Computed values

At the ωB97M-V/C-PCM//B3LYP-D4 level, the breaking of the Si-O bond in a cluster model of SiO2, Si(OSiH3)3-OH, on reaction with H2F3⁻ in the aqueous phase (microsolvated by 3 extra waters, 1 mol/L etchant, associative route) (remark: this method missed its lab check) shows a Gibbs free energy of the reactant complex relative to the separated reactants at 25 °C of 27.7 kJ/mol.
At the r²SCAN-D4/SMD//B3LYP-D4 level, Si-Si bond breaking by HF in the presence of H3O⁺ in water for silicon modeled as a SiHF2-SiH3 cluster (with 3 extra water molecules treated explicitly, 1 mol L⁻¹ preassembled etchant, via an associative pathway) (remark: this method missed its lab check) shows a Gibbs free energy of the reactant complex relative to the separated reactants at 25 °C of 32.5 kJ/mol, a G(TS1) − G(separated reactants) for Si–F formation at 25 °C of 34.9 kJ/mol, a Gibbs energy of the addition intermediate at 25 °C measured from the isolated reactants of 36.5 kJ/mol, a Gibbs energy ΔG of the second TS (silicon–silicon bond cleavage and hydrogen transfer) relative to the separate reactants at 25 °C of 107.9 kJ/mol and a Gibbs free energy of the product complex relative to the separated reactants at 25 °C of -80.4 kJ/mol.
According to ωB97M-V/SMD//B3LYP-D4, the aqueous oxidation of the Si-Si bond of SiH3-SiH3 (a cluster model of silicon) by H2O2 (1 further explicit water, etchant at 1 mol/L, one-step oxidation) (remark: this method missed its lab check) has a Gibbs free energy of the reactant complex relative to the separated reactants at 25 °C of 27.5 kJ/mol, a free-energy barrier relative to infinitely separated reactants, 2 Si-O bonds form, Si-Si breaks, O-O breaks, 25 °C of 135.2 kJ/mol and a Gibbs free energy of the product complex relative to the separated reactants at 25 °C of -479.7 kJ/mol.
According to r²SCAN-D4/SMD//B3LYP-D4, F⁻-induced Si–Si bond scission in the silicon model cluster Si(SiH3)(OH)2–SiH3 in water (etchant at 1 mol/L, no additional explicit waters, associative path) (remark: this method missed its lab check; with so few waters the separated reactants lie too high, so the etchant seems too reactive) has a Gibbs free energy of the reactant complex relative to the separated reactants at 25 °C of -52.1 kJ/mol, a G(TS1) − G(separated reactants) for Si–F formation at 25 °C of -30.5 kJ/mol, a Gibbs free energy of the first intermediate (adduct) relative to the separated reactants at 25 °C of -59.9 kJ/mol, a Gibbs free energy ΔG at 25 °C of the second transition state, in which the Si–Si bond breaks, referenced to infinitely separated reactants of -53.7 kJ/mol, a ΔG of the second intermediate vs. separated reactants (bond broken, new group bound to the center, 25 °C) of -65.8 kJ/mol and a Gibbs free energy change at 25 °C from the isolated reactants to the third transition state (transfer of hydrogen) of -69.0 kJ/mol.
At the ωB97M-V/C-PCM//B3LYP-D4 level, the aqueous cleavage of the Si-C bond of SiH-CH2 at a corner of the cage Si4(CH2)6, whose other corners bear H (a cluster model of SiC) by acid hydrolysis with H3O⁺ (3 further explicit waters, etchant at 1 mol/L, dissociative path) (remark: this method missed its lab check; probably too high, as the hydronium must stay beside the bond) shows a Gibbs free energy of the reactant complex relative to the separated reactants at 25 °C of 48.1 kJ/mol, a Gibbs energy of the first transition state relative to the separated reactants, 3 H transfers, 25 °C of 168.3 kJ/mol, a relative Gibbs free energy of Int1 (bond unbroken, 25 °C, separated reactants = 0) of 155.7 kJ/mol, a Gibbs free energy of the second intermediate (bond cleaved, nothing in its place) relative to the separated reactants at 25 °C of 174.9 kJ/mol and a Gibbs free energy of the product complex relative to the separated reactants at 25 °C of -26.3 kJ/mol.
At the r²SCAN-D4/SMD//B3LYP-D4 level, H2SO5-induced Si–C bond oxidation in aqueous medium for a cluster mimicking low-k SiOC:H (Si(OH)F2-CH3) (3 additional explicit water molecules, 1 M preassociated etchant, stepwise oxidation) (remark: this method missed its lab check) shows a Gibbs free energy of the reactant complex relative to the separated reactants at 25 °C of 14.5 kJ/mol, a relative Gibbs free energy of TS1 (Si-O bond forming and 2 H transfers, 25 °C, separated reactants set to zero) of 49.4 kJ/mol, a Gibbs energy of the addition intermediate at 25 °C measured from the isolated reactants of 48.9 kJ/mol, a Gibbs energy of the second transition state relative to the separated reactants (C-O forms, Si-C breaks, O-O breaks and 2 H transfers, 25 °C) of 80.2 kJ/mol and a Gibbs free energy of the product complex relative to the separated reactants at 25 °C of -311.8 kJ/mol.
According to r²SCAN-D4/SMD//B3LYP-D4, the aqueous cleavage of the Si-O bond of Si(CH3)2-O in the ring Si(CH3)2O(SiH2O)3 (a cluster model of a low-k organosilicate) by HF2⁻ (3 further explicit waters, etchant at 1 mol/L, associative path) (remark: this method missed its lab check) has a Gibbs free energy of the reactant complex relative to the separated reactants at 25 °C of 29.3 kJ/mol, a G(TS1) − G(separated reactants) for Si–F formation at 25 °C of 68.4 kJ/mol, a Gibbs energy of the addition intermediate at 25 °C measured from the isolated reactants of 65.5 kJ/mol and a Gibbs free energy of the product complex relative to the separated reactants at 25 °C of 20.9 kJ/mol.
At the ωB97M-V/C-PCM//B3LYP-D4 level, the Ti-N bond-breaking reaction in wet etching of an oxidized titanium nitride surface (modeled as the cluster TiF3-NH2) by aqueous HF2⁻ (microsolvated by 3 extra waters, 1 mol/L etchant, metal binds the entering ligand first) (remark: this method missed its lab check; includes the metal's uptake of water; the metal may hold too few waters) shows a Gibbs free energy of the reactant complex relative to the separated reactants at 25 °C of -112.2 kJ/mol, a G(TS1) − G(separated reactants) for Ti–F formation at 25 °C of -73.0 kJ/mol, a Gibbs free energy of the intermediate (bond intact, new non-water ligand on the metal) relative to the separated reactants at 25 °C of -135.5 kJ/mol, a ΔG of TS2 vs. separated reactants (Ti–N cleavage, 25 °C) of -88.1 kJ/mol and a Gibbs free energy of the product complex relative to the separated reactants at 25 °C of -163.5 kJ/mol.
According to ωB97M-V/C-PCM//B3LYP-D4, the rupture of the Si–N linkage upon HF2⁻ attack on Si(OH)3–NH2 (a molecular model of silicon nitride) in aqueous media (cluster-continuum, 1 added explicit waters, etchant at 1 M, addition–elimination via an adduct) (remark: this method missed its lab check; with so few waters the separated reactants lie too high, so the etchant seems too reactive) has a Gibbs free energy of the reactant complex relative to the separated reactants at 25 °C of 6.6 kJ/mol, a Gibbs free energy difference ΔG at 25 °C of transition state 1 (Si-F formation accompanied by H transfer) with respect to the sum of the isolated reactants of 52.9 kJ/mol, a Gibbs free energy of the first intermediate (adduct) relative to the separated reactants at 25 °C of 27.4 kJ/mol, a ΔG(separated reactants → TS2) at 25 °C with 2 H transfers in TS2 of 48.7 kJ/mol, a ΔG of the second intermediate vs. separated reactants (adduct, 25 °C) of -11.2 kJ/mol and a ΔG(TS3, Si–N cleavage) vs. separated reactants at 25 °C of -5.7 kJ/mol.
According to ωB97M-V/C-PCM//B3LYP-D4, the aqueous Ti(OH)3-OTi(OH)3 + H3PO4 reaction (Ti–O cleavage, TiO2 cluster model) (microsolvated by 2 extra waters, 1 mol/L etchant, metal binds the entering ligand first) (remark: this method missed its lab check; includes the metal's uptake of water; the metal may hold too few waters; forms with a further bridge, which can be much lower, were left out) has a Gibbs free energy of the reactant complex relative to the separated reactants at 25 °C of -26.0 kJ/mol, a G(TS1) − G(separated reactants) for Ti–O formation at 25 °C of -30.7 kJ/mol, a Gibbs free energy of the intermediate (bond intact, new non-water ligand on the metal) relative to the separated reactants at 25 °C of -47.1 kJ/mol, a ΔG of TS2 vs. separated reactants (Ti–O cleavage, 25 °C) of 3.9 kJ/mol and a Gibbs free energy of the product complex relative to the separated reactants at 25 °C of -21.5 kJ/mol.
At the DLPNO-CCSD(T)/CBS//B3LYP-D4 plus ωB97M-V/SMD solvation level, the aqueous-phase F⁻ attack that cleaves the Si–N bond of the SiN_x model cluster Si(NH2)3-NH2 (etchant at 1 mol/L, no additional explicit waters, associative path) (remark: this method missed its lab check; with so few waters the separated reactants lie too high, so the etchant seems too reactive) shows a Gibbs free energy of the reactant complex relative to the separated reactants at 25 °C of 5.5 kJ/mol, a G(TS1) − G(separated reactants) for Si–F formation at 25 °C of 29.6 kJ/mol, a Gibbs energy of the addition intermediate at 25 °C measured from the isolated reactants of 0.2 kJ/mol, a ΔG of TS2 vs. separated reactants (Si–N cleavage, 25 °C) of 95.9 kJ/mol and a Gibbs free energy of the product complex relative to the separated reactants at 25 °C of 37.5 kJ/mol.
According to r²SCAN-D4/SMD//B3LYP-D4, Si–H bond cleavage in the silicon cluster model Si(SiH3)3-H by HF2⁻ in aqueous solution (microsolvated by 6 extra waters, 1 mol/L etchant, associative route) (remark: this method missed its lab check) has a Gibbs free energy of the reactant complex relative to the separated reactants at 25 °C of 28.5 kJ/mol, a G(TS1) − G(separated reactants) for Si–F formation at 25 °C of 84.7 kJ/mol, a Gibbs energy of the addition intermediate at 25 °C measured from the isolated reactants of 71.0 kJ/mol, a ΔG(separated reactants → TS2) at 25 °C (2 H transfers with Si–H bond breaking) of 94.6 kJ/mol and a Gibbs free energy of the product complex relative to the separated reactants at 25 °C of -16.3 kJ/mol.
According to PBE0-D3(BJ)/SMD//B3LYP-D4, the aqueous cleavage of the W-O bond of WO2(OH)-OWO2OH (a cluster model of WO3) by HF (3 further explicit waters, etchant at 1 mol/L, a path on which the metal first binds the new group) (remark: this method missed its lab check; includes the metal's uptake of water; the metal may hold too few waters; forms with a further bridge, which can be much lower, were left out) has a Gibbs free energy of the reactant complex relative to the separated reactants at 25 °C of -8.7 kJ/mol, a ΔG for forming the first intermediate, with the bond unbroken and a new non-water ligand on the metal, from the separate reactants at 25 °C of -41.0 kJ/mol, a G(TS2) − G(separated reactants) for H transfer at 25 °C of -3.2 kJ/mol, a Gibbs free energy of the second intermediate (bond intact, new non-water ligand on the metal) relative to the separated reactants at 25 °C of -15.4 kJ/mol and a ΔG(TS3, W–O cleavage) vs. separated reactants at 25 °C of 3.2 kJ/mol.
At the r²SCAN-D4/SMD//B3LYP-D4 level, H3PO4-mediated Si–N bond cleavage in the Si(OH)3-NHSiH3 cluster model of SiN_x in water (microsolvated by 4 extra waters, 1 mol/L etchant, associative route) (remark: this method missed its lab check) shows a Gibbs free energy of the reactant complex relative to the separated reactants at 25 °C of 16.2 kJ/mol, a G(TS1) − G(separated reactants) for Si–O formation at 25 °C of 35.8 kJ/mol, a Gibbs energy of the addition intermediate at 25 °C measured from the isolated reactants of 4.2 kJ/mol, a ΔG of TS2 vs. separated reactants (Si–N cleavage, 25 °C) of 14.7 kJ/mol and a Gibbs free energy of the product complex relative to the separated reactants at 25 °C of -40.8 kJ/mol.
At the r²SCAN-D4/SMD//B3LYP-D4 level, the aqueous cleavage of the Zn-Se bond of Zn(OH)(H2O)2-SeH (a cluster model of ZnSe) by HCl (3 further explicit waters, etchant at 1 mol/L, its parts already together, a path on which the metal first binds the new group) (remark: this method missed its lab check; includes the metal's uptake of water; the metal may hold too few waters) shows a Gibbs free energy of the reactant complex relative to the separated reactants at 25 °C of -61.1 kJ/mol, a G(TS1) − G(separated reactants) for Zn–Cl formation at 25 °C of -42.4 kJ/mol, a Gibbs free energy of the intermediate (bond intact, new non-water ligand on the metal) relative to the separated reactants at 25 °C of -76.7 kJ/mol, a ΔG of TS2 vs. separated reactants (Zn–Se cleavage, 25 °C) of -21.0 kJ/mol and a Gibbs free energy of the product complex relative to the separated reactants at 25 °C of -33.9 kJ/mol.
According to ωB97M-V/SMD//B3LYP-D4, the aqueous oxidation of the Ge-Ge bond of Ge(OH)2-Ge on an edge of a ten-atom cage cut from germanium and capped with H, as on a (100) face (a cluster model of germanium) by HO2⁻ (stepwise oxidative pathway, 1 M etchant, 3 added explicit waters) (remark: this method missed its lab check) has a Gibbs free energy of the reactant complex relative to the separated reactants at 25 °C of 6.3 kJ/mol, a G(TS1) − G(separated reactants) for Ge–O formation at 25 °C of 32.1 kJ/mol, a Gibbs energy of the addition intermediate at 25 °C measured from the isolated reactants of 10.6 kJ/mol, a Gibbs free energy of TS2 (Ge–O formation, Ge–Ge and O–O cleavage, H transfer) relative to the separated reactants at 25 °C of 67.4 kJ/mol and a Gibbs free energy of the product complex relative to the separated reactants at 25 °C of -356.1 kJ/mol.
According to r²SCAN-D4/SMD//B3LYP-D4, OH⁻ attack on the Si-Si bond of Si(OH)3-SiH2PH2 in water (cluster model of P-doped silicon) (microsolvated by 3 extra waters, 1 mol/L etchant, associative route) (remark: this method missed its lab check) has a Gibbs free energy of the reactant complex relative to the separated reactants at 25 °C of -23.1 kJ/mol, a Gibbs free energy difference ΔG at 25 °C of transition state 1 (Si-O formation accompanied by H transfer) with respect to the sum of the isolated reactants of 32.5 kJ/mol, a Gibbs free energy of the first intermediate (adduct) relative to the separated reactants at 25 °C of 15.9 kJ/mol, a ΔG of the second intermediate vs. separated reactants (bond broken, new group bound to the center, 25 °C) of -25.9 kJ/mol, a Gibbs free energy change at 25 °C from the isolated reactants to the third transition state (transfer of hydrogen) of -24.0 kJ/mol and a Gibbs free energy of the product complex relative to the separated reactants at 25 °C of -113.2 kJ/mol.
According to ωB97M-V/SMD//B3LYP-D4, the aqueous cleavage of the Ge-Si bond of Ge(OH)F2-SiH3 (a cluster model of SiGe) by F⁻ (3 further explicit waters, etchant at 1 mol/L, associative path) (remark: this method missed its lab check) has a Gibbs free energy of the reactant complex relative to the separated reactants at 25 °C of 15.8 kJ/mol, a Gibbs energy of the addition intermediate at 25 °C measured from the isolated reactants of -4.0 kJ/mol, a Gibbs energy of the second transition state relative to the separated reactants (Ge-O forms, Ge-Si breaks and H transfer, 25 °C) of 150.7 kJ/mol and a Gibbs free energy of the product complex relative to the separated reactants at 25 °C of -30.2 kJ/mol.
At the PBE0-D3(BJ)/SMD//B3LYP-D4 level, the aqueous oxidation of the Si-Si bond of Si(SiH3)(OH)2-SiH3 (a cluster model of silicon) by HO2⁻ (2 further explicit waters, etchant at 1 mol/L, multistep oxidation) (remark: this method missed its lab check) shows a Gibbs free energy of the reactant complex relative to the separated reactants at 25 °C of -8.7 kJ/mol, a G(TS1) − G(separated reactants) for Si–O formation at 25 °C of 20.6 kJ/mol, a Gibbs energy of the addition intermediate at 25 °C measured from the isolated reactants of 5.7 kJ/mol, a Gibbs free energy of TS2 (Si–O formation, Si–Si and O–O cleavage, H transfer) relative to the separated reactants at 25 °C of 7.7 kJ/mol and a Gibbs free energy of the product complex relative to the separated reactants at 25 °C of -531.2 kJ/mol.
At the PBE0-D3(BJ)/SMD//B3LYP-D4 level, the aqueous cleavage of the Si-N bond of Si(OSiH3)(NH2)2-NHSiH3 (a cluster model of silicon oxynitride) by HO2⁻ (keeping its O-O bond) (microsolvated by 3 extra waters, 1 mol/L etchant, associative route) (remark: this method missed its lab check) shows a Gibbs free energy of the reactant complex relative to the separated reactants at 25 °C of 8.5 kJ/mol, a G(TS1) − G(separated reactants) for Si–O formation at 25 °C of 36.6 kJ/mol, a Gibbs free energy of the first intermediate (adduct) relative to the separated reactants at 25 °C of 11.9 kJ/mol, a ΔG of the second intermediate vs. separated reactants (adduct, 25 °C) of 40.6 kJ/mol, a ΔG(TS3, Si–N cleavage) vs. separated reactants at 25 °C of 45.5 kJ/mol and a Gibbs free energy of the product complex relative to the separated reactants at 25 °C of -1.5 kJ/mol.
According to PBE0-D3(BJ)/SMD//B3LYP-D4, H3O⁺-assisted hydrolysis of Ge(OH)3–SiH3 (a cluster mimicking SiGe) at the Ge–Si bond in water (3 more waters included explicitly, 1 mol dm⁻³ etchant, proceeds dissociatively) (remark: this method missed its lab check; probably too high, as the hydronium must stay beside the bond) has a Gibbs free energy of the reactant complex relative to the separated reactants at 25 °C of 11.8 kJ/mol, a Gibbs free energy of the 1st TS referenced to reactants at infinite separation, Ge–Si bond cleavage and H transfer, T = 25 °C of 220.7 kJ/mol, a Gibbs energy of the reaction intermediate referenced to the infinitely separated reactants (after bond scission, with no group in its place, 25 °C) of 165.7 kJ/mol and a Gibbs free energy of the product complex relative to the separated reactants at 25 °C of 30.3 kJ/mol.
At the LC-ωPBE-D3(BJ)/SMD//B3LYP-D4 level, the OH⁻-mediated scission of the Ge–O bond of the SiGe cluster model Ge(SiH3)3-OH in water (microsolvated by 3 extra waters, 1 mol/L etchant, associative route) (remark: this method missed its lab check) shows a Gibbs free energy of the reactant complex relative to the separated reactants at 25 °C of 10.9 kJ/mol, a Gibbs free energy difference ΔG at 25 °C of transition state 1 (Ge-O formation accompanied by H transfer) with respect to the sum of the isolated reactants of 33.3 kJ/mol, a Gibbs energy of the addition intermediate at 25 °C measured from the isolated reactants of 30.0 kJ/mol, a free energy of the second transition state (Ge–O bond breaking and hydrogen transfer) with respect to the isolated reactants at 25 °C of 32.3 kJ/mol and a Gibbs free energy of the product complex relative to the separated reactants at 25 °C of 9.7 kJ/mol.
At the LC-ωPBE-D3(BJ)/SMD//B3LYP-D4 level, the aqueous oxidation of the Si-C bond of SiF3-CH2SiH3 (a cluster model of SiC or SiCO) by HO2⁻ (3 further explicit waters, etchant at 1 mol/L, multistep oxidation) (remark: this method missed its lab check) shows a Gibbs free energy of the reactant complex relative to the separated reactants at 25 °C of 28.1 kJ/mol, a Gibbs free energy of the first intermediate (adduct) relative to the separated reactants at 25 °C of -32.1 kJ/mol, a ΔG of TS2 vs. separated reactants (Si–O formation, 25 °C) of -3.6 kJ/mol, a ΔG of the second intermediate vs. separated reactants (adduct, 25 °C) of -5.2 kJ/mol, a Gibbs energy of the third transition state relative to the separated reactants (C-O forms, Si-C breaks, O-O breaks and H transfer, 25 °C) of 105.0 kJ/mol and a Gibbs free energy of the product complex relative to the separated reactants at 25 °C of -363.0 kJ/mol.
According to ωB97M-V/SMD//B3LYP-D4, the breaking of the Ga-N bond in a cluster model of GaN, GaF2(H2O)-NHGa(OH)2(H2O), on reaction with HF2⁻ in the aqueous phase (microsolvated by 3 extra waters, 1 mol/L etchant, metal binds the entering ligand first) (remark: this method missed its lab check; includes the metal's uptake of water; the metal may hold too few waters; forms with a further bridge, which can be much lower, were left out) has a Gibbs free energy of the reactant complex relative to the separated reactants at 25 °C of -6.3 kJ/mol, a G(TS1) − G(separated reactants) for Ga–F formation at 25 °C of 16.2 kJ/mol, a ΔG for forming the first intermediate, with the bond unbroken and a new non-water ligand on the metal, from the separate reactants at 25 °C of -26.5 kJ/mol, a ΔG of TS2 vs. separated reactants (Ga–F formation, 25 °C) of 2.9 kJ/mol, a Gibbs free energy of the second intermediate (bond intact, new non-water ligand on the metal) relative to the separated reactants at 25 °C of -37.5 kJ/mol and a Gibbs free energy of the product complex relative to the separated reactants at 25 °C of -42.2 kJ/mol.
At the ωB97M-V/C-PCM//B3LYP-D4 level, H3O⁺-assisted hydrolysis of Zn(OH)(H2O)2–SH (a cluster mimicking ZnS) at the Zn–S bond in water (3 extra explicit H2O, [etchant] = 1 M, hydrolysis pathway) (remark: this method missed its lab check; includes the metal's uptake of water; the metal may hold too few waters) shows a Gibbs free energy of the reactant complex relative to the separated reactants at 25 °C of -56.9 kJ/mol, a free energy barrier to Zn–S bond breaking measured from the isolated reactants at 25 °C of 0.4 kJ/mol and a Gibbs free energy of the product complex relative to the separated reactants at 25 °C of -22.0 kJ/mol.
According to ωB97M-V/SMD//B3LYP-D4, the aqueous-phase scission of the Si-O linkage by HF2⁻ in the Si(CH3)(OH)2-OSi(OH)3 cluster representing an organosilicate low-κ dielectric (microsolvated by 3 extra waters, 1 mol/L etchant, associative route) (remark: this method missed its lab check) has a Gibbs free energy of the reactant complex relative to the separated reactants at 25 °C of -2.8 kJ/mol.
According to ωB97M-V/SMD//B3LYP-D4, the breaking of the Ti-O bond in a cluster model of TiO2, Ti(OH)2F-OTi(OH)3, on reaction with HF2⁻ in the aqueous phase (microsolvated by 3 extra waters, 1 mol/L etchant, metal binds the entering ligand first) (remark: this method missed its lab check; includes the metal's uptake of water; the metal may hold too few waters; forms with a further bridge, which can be much lower, were left out) has a Gibbs free energy of the reactant complex relative to the separated reactants at 25 °C of -12.2 kJ/mol, a G(TS1) − G(separated reactants) for Ti–F formation at 25 °C of -1.2 kJ/mol, a ΔG for forming the first intermediate, with the bond unbroken and a new non-water ligand on the metal, from the separate reactants at 25 °C of -46.8 kJ/mol, a ΔG of TS2 vs. separated reactants (Ti–F formation, 25 °C) of -22.0 kJ/mol, a Gibbs free energy of the second intermediate (bond intact, new non-water ligand on the metal) relative to the separated reactants at 25 °C of -77.4 kJ/mol and a ΔG(TS3, Ti–O cleavage) vs. separated reactants at 25 °C of -23.3 kJ/mol.
According to r²SCAN-D4/SMD//B3LYP-D4, aqueous cleavage of the Si-P bond in SiH2(OH)-PH2 (cluster model of phosphorus-doped silicon) by NH2O⁻ (microsolvated by 3 extra waters, 1 mol/L etchant, associative route) (remark: this method missed its lab check) has a Gibbs free energy of the reactant complex relative to the separated reactants at 25 °C of -22.5 kJ/mol, a G(TS1) − G(separated reactants) for Si–O formation at 25 °C of 10.3 kJ/mol, a Gibbs free energy of the first intermediate (adduct) relative to the separated reactants at 25 °C of -10.1 kJ/mol, a ΔG of TS2 vs. separated reactants (Si–P cleavage, 25 °C) of 6.5 kJ/mol, a ΔG of the second intermediate vs. separated reactants (bond broken, new group bound to the center, 25 °C) of -19.5 kJ/mol and a Gibbs free energy change at 25 °C from the isolated reactants to the third transition state (transfer of hydrogen) of -25.6 kJ/mol.
At the r²SCAN-D4/SMD//B3LYP-D4 level, the aqueous cleavage of the In-P bond of In(OH)2(H2O)-PH2 (a cluster model of InP) by HF (4 further explicit waters, etchant at 1 mol/L, a path on which the metal first binds the new group) (remark: this method missed its lab check; includes the metal's uptake of water; the metal may hold too few waters) shows a Gibbs free energy of the reactant complex relative to the separated reactants at 25 °C of -35.7 kJ/mol, a Gibbs free energy of the first transition state (H transfer) relative to the separated reactants at 25 °C of 25.8 kJ/mol, a Gibbs energy of the first intermediate relative to the separated reactants, with the bond whole and no new group other than water on the metal, 25 °C of -6.8 kJ/mol, a ΔG of TS2 vs. separated reactants (In–F formation, 25 °C) of 24.6 kJ/mol, a Gibbs free energy of the second intermediate (bond intact, new non-water ligand on the metal) relative to the separated reactants at 25 °C of -16.8 kJ/mol and a ΔG(TS3, In–P cleavage) vs. separated reactants at 25 °C of -4.1 kJ/mol.
According to PBE0-D3(BJ)/SMD//B3LYP-D4, OH⁻-induced Si–N bond scission at the SiF2-NH unit of the silicon nitride model ring SiF2NH(SiH2NH) in water (microsolvated by 3 extra waters, 1 mol/L etchant, associative route) (remark: this method missed its lab check) has a Gibbs free energy of the reactant complex relative to the separated reactants at 25 °C of 35.6 kJ/mol, a Gibbs free energy difference ΔG at 25 °C of transition state 1 (Si-O formation accompanied by H transfer) with respect to the sum of the isolated reactants of 38.7 kJ/mol, a Gibbs energy of the addition intermediate at 25 °C measured from the isolated reactants of -51.2 kJ/mol, a ΔG‡ of TS2 (Si–N scission with 2 H transfers, 25 °C) measured from the separated reactants of -49.1 kJ/mol and a Gibbs free energy of the product complex relative to the separated reactants at 25 °C of -144.4 kJ/mol.
According to PBE0-D3(BJ)/SMD//B3LYP-D4, the aqueous cleavage of the Si-O bond of Si(OH)3-OH by HF (6 further explicit waters, etchant at 1 mol/L, associative path) (remark: this method missed its lab check) has a Gibbs free energy of the reactant complex relative to the separated reactants at 25 °C of 10.6 kJ/mol, a G(TS1) − G(separated reactants) for Si–F formation at 25 °C of 57.6 kJ/mol, a Gibbs free energy of the first intermediate (adduct) relative to the separated reactants at 25 °C of 38.6 kJ/mol, a ΔG of the second intermediate vs. separated reactants (adduct, 25 °C) of 24.5 kJ/mol, a ΔG(TS3, Si–O cleavage) vs. separated reactants at 25 °C of 32.5 kJ/mol and a Gibbs free energy of the product complex relative to the separated reactants at 25 °C of -5.3 kJ/mol.
At the ωB97M-V/SMD//B3LYP-D4 level, Si–O scission in Si(OH)F2-OH by H2PO4⁻(aq) (microsolvated by 3 extra waters, 1 mol/L etchant, associative route) (remark: this method missed its lab check) shows a Gibbs free energy of the reactant complex relative to the separated reactants at 25 °C of -10.3 kJ/mol, a G(TS1) − G(separated reactants) for Si–O formation at 25 °C of 6.7 kJ/mol, a Gibbs free energy of the first intermediate (adduct) relative to the separated reactants at 25 °C of -6.1 kJ/mol, a G(TS2) − G(separated reactants) for H transfer at 25 °C of 20.5 kJ/mol, a ΔG of the second intermediate vs. separated reactants (adduct, 25 °C) of 18.3 kJ/mol and a ΔG(TS3, Si–O cleavage) vs. separated reactants at 25 °C of 26.7 kJ/mol.